Relaxed structures from a DFT study of these cases:
- interstitial O in Ta (Im-3m)
- interstitial O next to a vacancy of Ta in Ta (Im-3m)

They can include metastable forms and reference structures, such as a clean host or a free molecule. Learned potentials proposed many of the starting structures, and made any amorphous part.

A periodic cell (1 O and 216 Ta atoms), relaxed in r2SCAN:
217
Lattice="-9.9163 9.9163 9.9163 9.9163 -9.9163 9.9163 9.9163 9.9163 -9.9163" pbc="T T T"
Ta 8.271 8.271 -8.264
Ta 6.617 6.617 -6.614
Ta 9.917 6.611 -6.604
Ta 6.611 9.917 -6.604
Ta 9.882 9.882 -6.538
Ta 11.569 8.247 -4.924
Ta 8.254 8.254 -4.938
Ta 8.247 11.569 -4.924
Ta 9.913 3.301 -3.302
Ta 13.225 3.301 -3.302
Ta 6.605 6.605 -3.302
Ta 9.916 6.598 -3.297
Ta 13.222 6.598 -3.297
Ta 3.301 9.913 -3.302
Ta 6.598 9.916 -3.297
Ta 9.905 9.905 -3.273
Ta 3.301 13.225 -3.302
Ta 6.598 13.222 -3.297
Ta 11.569 1.653 -1.652
Ta 4.95 4.95 -1.652
Ta 1.653 11.569 -1.652
Ta 8.251 1.653 -1.648
Ta 14.887 1.653 -1.648
Ta 8.255 4.948 -1.649
Ta 11.569 4.947 -1.648
Ta 14.883 4.948 -1.649
Ta 11.569 8.248 -1.64
Ta 1.653 8.251 -1.648
Ta 4.948 8.255 -1.649
Ta 8.255 8.255 -1.647
Ta 4.947 11.569 -1.648
Ta 8.248 11.569 -1.64
Ta 1.653 14.887 -1.648
Ta 4.948 14.883 -1.649
Ta 0.043 0.043 0
Ta 3.263 0.043 0
Ta 6.585 0.004 0
Ta 9.912 0.008 0
Ta 13.226 0.008 0
Ta 16.553 0.004 0
O 1.653 1.653 0
Ta 0.043 3.263 0
Ta 3.263 3.263 0
Ta 6.585 3.301 0
Ta 9.912 3.297 0
Ta 13.226 3.297 0
Ta 0.004 6.585 0
Ta 3.301 6.585 0
Ta 6.602 6.602 0
Ta 9.911 6.596 0
Ta 13.228 6.596 0
Ta 0.008 9.912 0
Ta 3.297 9.912 0
Ta 6.596 9.911 0
Ta 9.911 9.911 0
Ta 0.008 13.226 0
Ta 3.297 13.226 0
Ta 6.596 13.228 0
Ta 0.004 16.553 0
Ta 8.255 -1.642 1.649
Ta 11.569 -1.642 1.648
Ta 14.883 -1.642 1.649
Ta 8.251 1.653 1.648
Ta 14.887 1.653 1.648
Ta 8.255 4.948 1.649
Ta 11.569 4.947 1.648
Ta 14.883 4.948 1.649
Ta 11.569 8.248 1.64
Ta -1.642 8.255 1.649
Ta 1.653 8.251 1.648
Ta 4.948 8.255 1.649
Ta 8.255 8.255 1.647
Ta -1.642 11.569 1.648
Ta 4.947 11.569 1.648
Ta 8.248 11.569 1.64
Ta -1.642 14.883 1.649
Ta 1.653 14.887 1.648
Ta 4.948 14.883 1.649
Ta 1.653 -1.646 1.677
Ta 4.95 -1.645 1.652
Ta -1.646 1.653 1.677
Ta 4.951 1.653 1.677
Ta 11.569 1.653 1.652
Ta -1.645 4.95 1.652
Ta 1.653 4.951 1.677
Ta 4.95 4.95 1.652
Ta 1.653 11.569 1.652
Ta 1.653 1.653 2.026
Ta 3.304 -3.306 3.312
Ta 6.605 -3.299 3.302
Ta 9.916 -3.293 3.297
Ta 13.222 -3.293 3.297
Ta 6.611 0.001 3.312
Ta 9.913 0.005 3.302
Ta 13.225 0.005 3.302
Ta -3.306 3.304 3.312
Ta 6.611 3.304 3.312
Ta 9.913 3.301 3.302
Ta 13.225 3.301 3.302
Ta -3.299 6.605 3.302
Ta 0.001 6.611 3.312
Ta 3.304 6.611 3.312
Ta 6.605 6.605 3.302
Ta 9.916 6.598 3.297
Ta 13.222 6.598 3.297
Ta -3.293 9.916 3.297
Ta 0.005 9.913 3.302
Ta 3.301 9.913 3.302
Ta 6.598 9.916 3.297
Ta 9.905 9.905 3.273
Ta -3.293 13.222 3.297
Ta 0.005 13.225 3.302
Ta 3.301 13.225 3.302
Ta 6.598 13.222 3.297
Ta 3.34 -0.034 3.379
Ta -0.034 3.34 3.379
Ta 3.34 3.34 3.379
Ta 11.569 8.247 4.924
Ta 8.254 8.254 4.938
Ta 8.247 11.569 4.924
Ta 4.968 -1.662 4.978
Ta 8.266 -1.65 4.958
Ta 14.872 -1.65 4.958
Ta 11.569 -1.646 4.954
Ta 1.653 1.653 5.021
Ta 4.975 1.653 4.993
Ta 8.27 1.653 4.962
Ta 11.569 1.653 4.958
Ta 14.868 1.653 4.962
Ta -1.662 4.968 4.978
Ta 1.653 4.975 4.993
Ta 4.968 4.968 4.978
Ta 8.266 4.956 4.958
Ta 11.569 4.951 4.954
Ta 14.872 4.956 4.958
Ta -1.65 8.266 4.958
Ta 1.653 8.27 4.962
Ta 4.956 8.266 4.958
Ta -1.646 11.569 4.954
Ta 1.653 11.569 4.958
Ta 4.951 11.569 4.954
Ta -1.65 14.872 4.958
Ta 1.653 14.868 4.962
Ta 4.956 14.872 4.958
Ta 9.882 9.882 6.538
Ta 6.617 -3.312 6.614
Ta 9.917 -3.305 6.604
Ta 13.221 -3.305 6.604
Ta 3.317 -0.012 6.644
Ta 6.623 0 6.62
Ta 9.921 -0.003 6.614
Ta -0.012 3.317 6.644
Ta 3.317 3.317 6.644
Ta 6.623 3.305 6.62
Ta 9.921 3.309 6.614
Ta -3.312 6.617 6.614
Ta 0 6.623 6.62
Ta 3.305 6.623 6.62
Ta 6.617 6.617 6.614
Ta 9.917 6.611 6.604
Ta -3.305 9.917 6.604
Ta -0.003 9.921 6.614
Ta 3.309 9.921 6.614
Ta 6.611 9.917 6.604
Ta -3.305 13.221 6.604
Ta 11.569 -4.965 8.239
Ta -4.965 11.569 8.239
Ta 8.271 -4.966 8.264
Ta 4.967 -1.662 8.27
Ta 8.274 -1.661 8.268
Ta 1.653 1.653 8.271
Ta 4.974 1.653 8.276
Ta 8.274 1.653 8.268
Ta -1.662 4.967 8.27
Ta 1.653 4.974 8.276
Ta 4.967 4.967 8.27
Ta 8.274 4.966 8.268
Ta -4.966 8.271 8.264
Ta -1.661 8.274 8.268
Ta 1.653 8.274 8.268
Ta 4.966 8.274 8.268
Ta 8.271 8.271 8.264
Ta 6.637 -6.615 9.916
Ta 6.62 -3.315 9.916
Ta 3.311 -0.006 9.916
Ta 6.625 -0.006 9.916
Ta -0.006 3.311 9.916
Ta 3.311 3.311 9.916
Ta 6.625 3.311 9.916
Ta -6.615 6.637 9.916
Ta -3.315 6.62 9.916
Ta -0.006 6.625 9.916
Ta 3.311 6.625 9.916
Ta 6.62 6.62 9.916
Ta 4.967 -1.662 11.563
Ta 1.653 1.653 11.562
Ta 4.974 1.653 11.556
Ta -1.662 4.967 11.563
Ta 1.653 4.974 11.556
Ta 4.967 4.967 11.563
Ta 3.317 -0.012 13.189
Ta -0.012 3.317 13.189
Ta 3.317 3.317 13.189
Ta 1.653 1.653 14.812
Ta 4.975 1.653 14.84
Ta 1.653 4.975 14.84
Ta 4.968 -1.662 14.854
Ta -1.662 4.968 14.854
Ta 4.968 4.968 14.854
Ta 3.304 -3.306 16.521
Ta 3.34 -0.034 16.454
Ta -3.306 3.304 16.521
Ta -0.034 3.34 16.454
Ta 3.34 3.34 16.454
Ta 1.653 1.653 17.807
Ta 1.653 -1.646 18.155
Ta -1.646 1.653 18.155

A periodic cell (1 O and 215 Ta atoms), relaxed in r2SCAN:
216
Lattice="-9.9163 9.9163 9.9163 9.9163 -9.9163 9.9163 9.9163 9.9163 -9.9163" pbc="T T T"
Ta 6.643 9.901 -6.643
Ta 9.916 9.912 -6.558
Ta 6.625 13.199 -6.625
Ta 8.258 8.249 -4.971
Ta 11.574 8.249 -4.971
Ta 4.969 8.262 -4.969
Ta 4.972 11.56 -4.972
Ta 8.259 11.569 -4.978
Ta 4.959 14.868 -4.959
Ta 6.602 3.3 -3.3
Ta 9.916 3.306 -3.304
Ta 13.23 3.3 -3.3
Ta 3.316 6.615 -3.316
Ta 6.614 6.608 -3.31
Ta 9.916 6.614 -3.311
Ta 13.219 6.608 -3.31
Ta 3.313 9.918 -3.313
Ta 6.622 9.914 -3.316
Ta 3.309 13.22 -3.309
Ta 3.289 16.531 -3.289
Ta 8.268 1.653 -1.651
Ta 11.565 1.653 -1.651
Ta 1.688 5.002 -1.688
Ta 4.957 4.953 -1.652
Ta 8.261 4.956 -1.655
Ta 11.572 4.956 -1.655
Ta 14.876 4.953 -1.652
Ta 1.664 8.283 -1.664
Ta 4.968 8.264 -1.657
Ta 8.266 8.264 -1.651
Ta 11.567 8.264 -1.651
Ta 1.658 11.558 -1.658
Ta 4.966 11.571 -1.66
Ta 1.663 14.86 -1.663
Ta 4.952 14.877 -1.651
Ta 1.577 18.221 -1.577
Ta 1.534 1.593 -1.534
Ta 6.603 0 0
Ta 9.916 0 0
Ta 13.23 0 0
O 0 1.551 0
Ta 3.286 3.304 0
Ta 6.603 3.297 0
Ta 9.916 3.31 0
Ta 13.23 3.297 0
Ta 0 3.662 0
Ta 0 6.644 0
Ta 3.32 6.628 0
Ta 6.616 6.611 0
Ta 9.916 6.607 0
Ta 13.217 6.611 0
Ta 0 9.916 0
Ta 3.321 9.921 0
Ta 6.613 9.918 0
Ta 0 13.201 0
Ta 3.308 13.216 0
Ta 0 16.419 0
Ta 3.28 16.538 0
Ta -1.534 1.593 1.534
Ta 1.534 1.593 1.534
Ta -1.577 18.221 1.577
Ta 1.577 18.221 1.577
Ta 4.938 1.653 1.658
Ta 8.268 1.653 1.651
Ta 11.565 1.653 1.651
Ta 14.895 1.653 1.658
Ta -1.688 5.002 1.688
Ta 1.688 5.002 1.688
Ta 4.957 4.953 1.652
Ta 8.261 4.956 1.655
Ta 11.572 4.956 1.655
Ta 14.876 4.953 1.652
Ta -1.664 8.283 1.664
Ta 1.664 8.283 1.664
Ta 4.968 8.264 1.657
Ta 8.266 8.264 1.651
Ta 11.567 8.264 1.651
Ta -1.658 11.558 1.658
Ta 1.658 11.558 1.658
Ta 4.966 11.571 1.66
Ta -1.663 14.86 1.663
Ta 1.663 14.86 1.663
Ta 4.952 14.877 1.651
Ta 3.274 -0.015 3.274
Ta 6.6 -0.002 3.294
Ta 9.916 0.002 3.304
Ta 13.232 -0.002 3.294
Ta 0 3.304 3.286
Ta 3.291 3.283 3.291
Ta 6.602 3.3 3.3
Ta 9.916 3.306 3.304
Ta 13.23 3.3 3.3
Ta -3.316 6.615 3.316
Ta 0 6.628 3.32
Ta 3.316 6.615 3.316
Ta 6.614 6.608 3.31
Ta 9.916 6.614 3.311
Ta 13.219 6.608 3.31
Ta -3.313 9.918 3.313
Ta 0 9.921 3.321
Ta 3.313 9.918 3.313
Ta 6.622 9.914 3.316
Ta -3.309 13.22 3.309
Ta 0 13.216 3.308
Ta 3.309 13.22 3.309
Ta -3.289 16.531 3.289
Ta 0 16.538 3.28
Ta 3.289 16.531 3.289
Ta 4.947 -1.654 4.947
Ta 8.26 -1.652 4.948
Ta 11.573 -1.652 4.948
Ta 4.944 1.644 4.944
Ta 1.658 1.653 4.938
Ta 8.257 1.655 4.95
Ta 11.576 1.655 4.95
Ta -1.652 4.953 4.957
Ta 1.652 4.953 4.957
Ta 4.957 4.952 4.957
Ta 8.266 4.961 4.964
Ta 11.567 4.961 4.964
Ta 8.258 8.249 4.971
Ta 11.574 8.249 4.971
Ta -4.969 8.262 4.969
Ta -1.657 8.264 4.968
Ta 1.657 8.264 4.968
Ta 4.969 8.262 4.969
Ta -4.972 11.56 4.972
Ta -1.66 11.571 4.966
Ta 1.66 11.571 4.966
Ta 4.972 11.56 4.972
Ta 8.259 11.569 4.978
Ta -4.959 14.868 4.959
Ta -1.651 14.877 4.952
Ta 1.651 14.877 4.952
Ta 4.959 14.868 4.959
Ta 9.916 -6.612 6.63
Ta 6.601 -3.301 6.601
Ta 9.916 -3.289 6.596
Ta 0 0 6.603
Ta 3.294 -0.002 6.6
Ta 6.603 0.002 6.603
Ta 9.916 0.004 6.595
Ta -3.3 3.3 6.602
Ta 0 3.297 6.603
Ta 3.3 3.3 6.602
Ta 6.607 3.303 6.607
Ta 9.916 3.3 6.609
Ta -3.31 6.608 6.614
Ta 0 6.611 6.616
Ta 3.31 6.608 6.614
Ta 6.628 6.614 6.628
Ta 9.916 6.622 6.636
Ta -6.643 9.901 6.643
Ta -3.316 9.914 6.622
Ta 0 9.918 6.613
Ta 3.316 9.914 6.622
Ta 6.643 9.901 6.643
Ta 9.916 9.912 6.558
Ta -6.625 13.199 6.625
Ta 6.625 13.199 6.625
Ta 8.229 -4.914 8.229
Ta 4.948 -1.652 8.26
Ta 8.253 -1.633 8.253
Ta 8.258 1.642 8.258
Ta -1.651 1.653 8.268
Ta 1.651 1.653 8.268
Ta 4.95 1.655 8.257
Ta 8.253 4.943 8.253
Ta -1.655 4.956 8.261
Ta 1.655 4.956 8.261
Ta 4.964 4.961 8.266
Ta -4.971 8.249 8.258
Ta 4.971 8.249 8.258
Ta -1.651 8.264 8.266
Ta 1.651 8.264 8.266
Ta 8.339 8.305 8.339
Ta -4.978 11.569 8.259
Ta 4.978 11.569 8.259
Ta 8.383 -8.323 8.383
Ta 6.63 -6.612 9.916
Ta 6.596 -3.289 9.916
Ta 0 0 9.916
Ta 3.304 0.002 9.916
Ta 6.595 0.004 9.916
Ta -3.304 3.306 9.916
Ta 0 3.31 9.916
Ta 3.304 3.306 9.916
Ta 6.609 3.3 9.916
Ta -3.311 6.614 9.916
Ta 0 6.607 9.916
Ta 3.311 6.614 9.916
Ta 6.636 6.622 9.916
Ta -6.558 9.912 9.916
Ta 6.558 9.912 9.916
Ta 4.948 -1.652 11.573
Ta -1.651 1.653 11.565
Ta 1.651 1.653 11.565
Ta 4.95 1.655 11.576
Ta -1.655 4.956 11.572
Ta 1.655 4.956 11.572
Ta 4.964 4.961 11.567
Ta -4.971 8.249 11.574
Ta 4.971 8.249 11.574
Ta -1.651 8.264 11.567
Ta 1.651 8.264 11.567
Ta 0 0 13.23
Ta 3.294 -0.002 13.232
Ta -3.3 3.3 13.23
Ta 0 3.297 13.23
Ta 3.3 3.3 13.23
Ta -3.31 6.608 13.219
Ta 0 6.611 13.217
Ta 3.31 6.608 13.219
Ta 1.658 1.653 14.895
Ta -1.652 4.953 14.876
Ta 1.652 4.953 14.876
